{"compound": "Li2NiCu5", "space_group": "F222", "method": "r²SCAN", "net magnetic moment [μB per atom]": 0.00}
{"compound": "Tl2CrTiCl6", "space_group": "C2/m", "method": "r²SCAN", "calculated least direct gap [eV]": 0.51}
{"compound": "RbTlBr₃", "space_group": "C2/m, no. 12", "method": "r2SCAN+rVV10", "density [g/cm³]": 5.29, "energy above competing phases [meV/atom]": 58, "cohesive energy [eV/atom]": 2.73}
{"compound": "PaOF₃", "space_group": "Immm, no. 71", "method": "r2SCAN+rVV10", "volume [Å³ per atom]": 15.3}
{"compound": "K₂ReI₆", "space_group": "P4/mnc, no. 128", "method": "r2SCAN+rVV10", "formation energy [eV per atom]": -0.79}
{"compound": "CuFeSe2", "space_group": "I-42d", "method": "HSE06", "calculated least direct gap [eV]": 1.51}
{"compound": "CsKI₂", "space_group": "R3̄m, no. 166", "method": "r2SCAN+rVV10", "formation energy [eV per atom]": -1.72}
{"compound": "Co6BeP4", "space_group": "P-6m2", "method": "r²SCAN", "formation energy [eV per atom]": -0.47}
{"compound": "YCuSn", "space_group": "P63/mmc", "method": "r²SCAN", "bulk modulus [GPa]": 80}
{"compound": "Ce2GdTh6", "space_group": "I4mm", "method": "r²SCAN", "density [g/cm³]": 10.61, "energy above competing phases [meV/atom]": 33, "cohesive energy [eV/atom]": 5.26, "states at Fermi level [per eV per atom]": 1.39}
{"compound": "SiSCl₂", "space_group": "C2/m, no. 12", "method": "r2SCAN+D4", "net magnetic moment [μB per atom]": 0.00}
{"compound": "MgSb₂O₆", "space_group": "P3̄1m, no. 162", "method": "r2SCAN+rVV10", "density [g/cm³]": 5.30, "energy above competing phases [meV/atom]": 219, "cohesive energy [eV/atom]": 4.53, "lab value": "MgSb2O6 (bystromite, P42/mnm): density 5.7 g/cm³ (natural mineral)"}
{"compound": "PtHf₂O₆", "space_group": "P4₂/mnm, no. 136", "method": "r²SCAN", "formation energy [eV per atom]": -2.67}
{"compound": "Rb₂ScSe₂F", "space_group": "P3̄m1, no. 164", "method": "r2SCAN+rVV10", "net magnetic moment [μB per atom]": 0.00}
{"compound": "Li₂AgF₆", "space_group": "P4₂/mnm, no. 136", "system": "compare: mixture", "method": "RPBE", "volume in RPBE [Å³ per atom]": 12.98, "formation energy in RPBE [eV per atom]": -1.731, "largest moment on an atom in RPBE [μB]": 0.32}
{"compound": "RbNaSiF6", "space_group": "F-43m", "method": "PBE", "density [g/cm³]": 2.96, "energy above competing phases [meV/atom]": 33, "cohesive energy [eV/atom]": 4.57}